1. bare Cu(111) slab, reaction [C2F3O2]* + Ru(tmm)(CO)3 → [C2F3O2]Ru(tmm)(CO)2* + CO (Ru(tmm)(CO)3 = tricarbonyl(trimethylenemethane)ruthenium) at a full inhibitor layer of CF3COOH (bound by CF3COOH → C2O2F3* + ½ H2; 6.1 per nm²), less one molecule per cell,, 1.48 nm² supercell, gas pressure 10 Pa: transition-state theory on r²SCAN+rVV10 (remark: not checked against measurements; a higher saddle may lie on the way; no saddle was found; the products lie above the transition state; with estimated vibrations) log10 of the net rate per site in s⁻¹, ignoring competing reactions (150 °C) -19.2, log10 of the net rate per site in s⁻¹, ignoring competing reactions (250 °C) -15.7, log10 of the net rate per site in s⁻¹, ignoring competing reactions (350 °C) -13.2
2. a-SiO2 (4.1 OH/nm²), reaction Ru(PhEt)(Et-chd) → Ru(PhEt)* + Et-chd (Ru(PhEt)(Et-chd) = (1-ethyl-1,4-cyclohexadiene)(ethylbenzene)ruthenium) at a full inhibitor layer of (dimethylamino)trimethylsilane (bound by SiMe3(NMe2) + H* → SiC3H9* + C2H7N; 2.8 per nm²), 1.45 nm² supercell, gas pressure 10 Pa: transition-state theory on rev-vdW-DF2//r²SCAN+rVV10 (remark: not checked against measurements; a higher saddle may lie on the way; crowded by its periodic images; from a constrained structure, not a true saddle; one patch of a glass that a learned potential made; other bonds change too; the constraint may raise the top; the slab has a lower form; the true top may be higher; with estimated vibrations) log10 of the net rate per site in s⁻¹, ignoring competing reactions (150 °C) -45.6, log10 of the net rate per site in s⁻¹, ignoring competing reactions (250 °C) -37.3, log10 of the net rate per site in s⁻¹, ignoring competing reactions (350 °C) -31.6
3. bare Mo(110) slab, reaction [C4H11O3Si]H* + MoO2Cl2 → [C4H11O3Si]MoO2Cl* + HCl at a full inhibitor layer of butyltrihydroxysilane (bound by Si(nBu)(OH)3 → SiC4H11O3* + ½ H2; 5.2 per nm²), 1.54 nm² supercell, gas pressure 10 Pa: transition-state theory on rev-vdW-DF2//r²SCAN+rVV10 (remark: not checked against measurements; from a constrained structure, not a true saddle; the adsorbed precursor is ionized, so this holds only at about one per cell; the reference layer relaxed to a lower form; the top may be a constrained point on the way into the layer; with estimated vibrations) log10 of the net rate per site in s⁻¹, ignoring competing reactions (250 °C) -9.5, log10 of the net rate per site in s⁻¹, ignoring competing reactions (400 °C) -7.6, log10 of the net rate per site in s⁻¹, ignoring competing reactions (550 °C) -6.3
4. amorphous HfO2 with a surface F density of 6.7 nm⁻², reaction Ru(dmbd)(CO)3 → Ru(dmbd)(CO)2* + CO (Ru(dmbd)(CO)3 = tricarbonyl(2,3-dimethylbutadiene)ruthenium), 1.19 nm² supercell, gas pressure 10 Pa: transition-state theory on HSE06-D3(BJ)//r²SCAN+rVV10 (remark: r2SCAN+rVV10 missed its lab check on sticking probabilities; one patch of a glass that a learned potential made; the slab has a lower form) log10 of the net rate per site in s⁻¹, ignoring competing reactions (150 °C) -4.2, log10 of the net rate per site in s⁻¹, ignoring competing reactions (250 °C) -3.7, log10 of the net rate per site in s⁻¹, ignoring competing reactions (350 °C) -3.4, log10 of the net rate per site in s⁻¹, ignoring competing reactions (450 °C) -3.1